DFT results

crystal; symmetry; system; theory; remark; formation energy from the elements [eV atom⁻¹]
Y2ScAlN4; C2/m; -; r2SCAN; doubtful: it includes the strain energy of another functional's geometry; -1.74
Fe2Pt2PdNi2; C2/m; -; rMS-RPBEl; doubtful: it includes the strain energy of another functional's geometry; -0.18
Ca2Cu3Ga; P63/mmc; -; HSE06; doubtful: it includes the strain energy of another functional's geometry; -0.21
YHf4Ru5; P4/mmm; -; PET-MAD-S 1.6 (machine-learned potential); -; -0.79
Y2ScIn2; P4/mbm; -; r2SCAN+D3(BJ); -; -0.56
Hf4Zr2FeAs2; Amm2; -; r2SCAN+rVV10; -; -0.64
TiP2O6F2; P-3m1; sheet, 1 ML; SevenNet-l3i5+D3(BJ) (machine-learned potential); -; -2.55
YInV2O8; I-4m2; -; TM; doubtful: it includes the strain energy of another functional's geometry; -2.56